First-principles data

formula & case & theory & remark & mean energy of the second-lowest majority-spin W d level in the conduction band (above the valence band edge) [eV] & bottom of the second-lowest majority-spin W d level in the conduction band (above the valence band edge) [eV] & top of the second-lowest majority-spin W d level in the conduction band (above the valence band edge) [eV] & filling of the second-lowest majority-spin W d level in the conduction band [%] & share on W of the second-lowest majority-spin W d level in the conduction band [%] \\
\hline
SnO2 (P42/mnm) with W on 6.25% of the Sn sites (1.7×10²¹ cm⁻³) & periodic array of neutral dopants, at the undoped r2SCAN lattice, no spin-orbit coupling & DFT (r2SCAN) & not checked against measurements; dopant states pin the Fermi level, so the carrier count is an estimate & 3.59 & 3.52 & 3.63 & 0.0 & 69 \\
Ia-3 In$_2$O$_3$ containing 1.9×10²¹ W atoms/cm³ in place of 6.25% of the In atoms & periodic neutral impurity centers of point group 2, first coordination shell of 6 O, pristine r2SCAN lattice vectors, non-SOC calculation & HSE06 on r2SCAN geometries & not checked against measurements; another form is close in energy, and other methods may prefer it & 5.38 & 5.36 & 5.40 & 0.0 & 66 \\